Calculated properties

InBNAs [P3m1] | rev-vdW-DF2 (remark: doubtful: the cell's symmetry or starting geometry may have kept it from a lower structure) | ΔEf 0.50 eV per atom